| Compound | Space group | System | Theory | Remark | Result |
|---|---|---|---|---|---|
| C2SSc4Se | P-6m2 | N substitutional on C (N_C), 1 out of 8 | HSE06 | - | D(E) averaged from about 0.4 eV below to about 0.4 eV above E_F 0.126 states/eV per atom |
| BaSr2Zn (110) surface | P4mm | film thickness 5.7 Å | vdW-DF-cx | - | workfunction 0.93 eV |
| W4Ta7Mo5 | P-43m | - | MS-PBEl | doubtful | n at 193 nm 1.214 |
| Hg3Se4Tl2 | C2/c | S substitutional on Se (S_Se) (site 1 of 2), 1 out of 16 | r2SCAN | - | cell length a 12.25 Å; b lattice parameter 6.955 Å; cell length c 13.63 Å; average bond length at the dopant site (2 nearest neighbors) 2.483 Å; change in average atomic volume -0.539 % |
| rock-salt PbTe | Fm-3m | S substituting for Te, 1 in 16 | HSE06 | doubtful: it includes the strain energy of another functional's geometry | substitution energy E_sub 0.11 eV |
| B8Co7Ni | Pm | neutral vacancy on the Co sublattice (V_Co) (site 6 of 7), simulation box of 32 atoms | PBEsol | - | mean radial shift ⟨Δr⟩ of the defect's first neighbours (negative if inward) -0.022 Å; max. displacement of host atoms 0.109 Å |
| Cd4SSeTe2 | Amm2 | - | HSE06 | - | calculated energy band gap 1.38 eV |
| Ge4IrPt3 | Pm | neutral vacancy on the Pt sublattice (V_Pt) (site 1 of 3), simulation box of 32 atoms | vdW-DF-cx | - | D(E) averaged from about 0.4 eV below to about 0.4 eV above E_F 0.284 states/eV per atom |
| MnN2W | P63/mmc | Sb substitutional on W (Sb_W), 1 out of 8 | r2SCAN-L | doubtful: it includes the strain energy of another functional's geometry | substitution energy E_sub 5.46 eV |
| AlGa4In (100) surface | C2/m | film thickness 13.5 Å | PET-OMAD-S (machine-learned potential) | - | γ_surf 0.53 J m⁻² |
| scheelite scandium vanadate | - | Ru substitutional on Sc (Ru_Sc), 1 out of 10 | PBEsol | - | substitution energy E_sub 8.78 eV |
| YCuAl | P-62m | neutral Al vacancy, 27-atom cell | r2SCAN | - | D(E) averaged from about 0.4 eV below to about 0.4 eV above E_F 0.533 states/eV per atom |